{"compound": "a single Mn adatom on Ag(110)", "method": "DFT (PBEsol)", "remark": "the same calculation in r2SCAN+rVV10 missed its lab check on barriers", "surface migration energy by the hopping mechanism, easiest direction [eV]": 0.201, "ΔE_hop, second easiest direction [eV]": 1.126, "adatom–substrate atom exchange barrier [eV]": 0.195}
{"compound": "BiSbTe3", "space_group": "P2/m", "system": "point defect N_i, atomically ordered alloy, each species in equilibrium with its pure elemental phase", "method": "rev-vdW-DF2 with HSE06 band edges", "remark": "an unsure finite-size correction; a lower state may be missing; not checked against measurements", "formation energy with the Fermi level at midgap [eV]": 2.20, "most stable charge state with the Fermi level at midgap [e]": -1}
{"compound": "interstitial Mo in amorphous Ta3N5", "system": "q = +2, EF = Eg/2 above the VBM, average of the lowest-energy sites of all cells", "method": "DD-PBE0 on r2SCAN geometries", "remark": "not checked against measurements; a learned potential made the glass", "solution energy relative to a free Mo atom [eV]": -7.37}
{"compound": "cubic BAs", "space_group": "F-43m", "system": "Cu on B's site, in its lowest form at each charge", "method": "DFT (r2SCAN)", "remark": "not checked against measurements", "relaxation volume (charge state -1, electron reservoir at the VBM) [Å^3]": 11.2, "ΔV_rel (q = -1, EF = EC) [Å^3]": 12.3, "lowest (most negative or least positive) strain derivative of the formation energy among defect orientations, (001) biaxial tension, charge state -1, Fermi level at the valence band maximum [meV/%]": -227, "upper bound over defect orientations of the formation energy change per unit tensile biaxial strain in the (001) plane, charge -1, Fermi level at VBM [meV/%]": -113, "minimum ∂E_form/∂ε over orientations, uniaxial tension along [110] with lateral relaxation, charge state -1, Fermi level at Ev [meV/%]": -112, "max ∂E_form/∂ε for [110] uniaxial stress, tension positive, maximum taken over orientations, charge state q = -1, εF = VBM [meV/%]": -55}
{"compound": "the reaction CH3NH* → CH3N* + H* on Al-terminated Ni2Al3(10-11)", "method": "harmonic transition-state theory on RPBE//rev-vdW-DF2", "200 °C forward rate constant, log10(k/s⁻¹)": -2.3, "300 °C forward rate constant, log10(k/s⁻¹)": 0.5, "400 °C forward rate constant, log10(k/s⁻¹)": 2.5, "log10 of the backward rate constant in site⁻¹ s⁻¹ at 300 °C and unit coverages": 0.1}
{"compound": "a-InZnO (In:Zn = 2:1)", "system": "In atom (bonded to 6 O at 2.13 to 2.27 Å), no defects, quench #6", "method": "LAK on r2SCAN geometries", "remark": "such values missed their lab check, which had only other elements; a learned potential made the glass", "nuclear quadrupole interaction constant C_Q(¹¹⁵In) [MHz]": 121}
{"compound": "interstitial H atom beneath the ZrSi2(021) surface with Si termination", "system": "lattice axes ordered c < a < b, 1.6 H/nm², most favourable site in the 2.58–5.16 Å subsurface region", "method": "RPBE on rescaled rev-vdW-DF2 geometries", "remark": "the same calculation in rev-vdW-DF2 missed its lab check on pure metals", "incorporation energy of H with μ_H = ½ E(H2) (gas-phase molecule, negative if exothermic) [eV]": 0.80, "energy relative to the adsorbed state H* [eV]": 1.16}
{"compound": "CH adsorbed on Al/Co-terminated CoAl(110) precovered with 4.4 CO per nm²", "system": "0.91 nm² cell", "method": "RPBE//rev-vdW-DF2", "remark": "the same calculation in rev-vdW-DF2 missed its lab check on clean surfaces", "formation energy (reference species: CH4(g), H2(g)) [eV]": 1.55, "adsorption energy penalty vs. the clean surface (positive = weaker binding) [eV]": 0.31}
{"compound": "pristine tantalum (110) substrate", "system": "N atom (bonded to 5 Ta of the surface) of reacted NF3 (split into N (on Ta) and 3 × F (on Ta)), 0.81 nm⁻² coverage", "method": "r2SCAN ΔSCF on r2SCAN+rVV10 geometries", "remark": "its lab check passed, but had no case like this; other products may be lower", "N 1s core-level binding energy (CLBE, Fermi-level reference, aligned to one measured peak) [eV]": 397.30}
{"compound": "β-Ga2O3 (C2/m) with Se on 4.17% of the Ga sites (1.6×10²¹ cm⁻³)", "system": "periodic array of neutral dopants, site beside 4 O, at the undoped r2SCAN lattice, site symmetry m, no spin-orbit coupling", "method": "LAK on r2SCAN geometries", "remark": "not checked against measurements; another form is close in energy, and other methods may prefer it", "electron–dopant coupling strength (RMS matrix element × cell volume, Δk = 0.67 Å⁻¹, 1.21 eV from the CB edge) [eV Å³]": 64}
{"compound": "α-cristobalite SiO2(101) surface with 4.9 single silanol groups per nm²", "system": "band of the antisymmetric Si-O stretch of O bonded to two Si (one mode per cell) at the reacting site before the step O-SiMe3* + ZnEt2 → O-ZnEt* + SiMe3Et (earlier: SiMe3(NMe2) binds at O-H and loses NMe2 as HNMe2), cell area 1.6 nm²", "method": "DFT (PBEsol)", "avg. bond length (stretching bonds) [Å]": 1.637}
{"compound": "coherently strained Si0.5Ge0.5 on (001) silicon", "system": "Si atom (bonded to 4 Si at 2.34 to 2.36 Å; 3.9 Å from the defect's centre; 3.4 Å into the Si from the interface) at a Si vacancy (charge 0; 3.4 Å into the Si from the interface) in a stack", "method": "r2SCAN ΔSCF on HSE06 geometries", "remark": "atoms' shifts narrowly missed their lab check; one small model of the interface; the frozen core made Si's shifts 12% too large in test molecules", "ΔBE (Si 2p, same atom, with defect minus without) [eV]": -0.17}